DFT results

## hexagonal Te2V (P63mc, no. 186), (0001) plane strained biaxially by +0.75%
rev-vdW-DF2 results
unit cell dimension a: 3.610 Å
c: 13.46 Å
ρ: 6.697 g/cm3
average nearest-neighbor distance: 2.699 Å
shortest Te–neighbor distance in the first coordination shell: 2.698 Å
largest Te–ligand distance in the first coordination shell: 2.702 Å